DFT results

CaSnSeS (I-4m2) by WC => ΔH_mix relative to CaSnS2 (P4/mmm) and CaSnSe2 (P4/mmm) 9.098 meV per atom